Calculations on SrMg₃O₄ in Pm-3m with DFT-LDA yield a volume of 11.5 Å³ per atom.
Calculations on NaInSe2 in R-3m (-3.6% biaxial strain in the (0001) plane, other dimensions held) with SevenNet-l3i5 (machine-learned potential) yield an energy relative to the unstrained structure of 23.96 meV/atom and an avg. in-plane stress (+ = tension) of -4.690 GPa.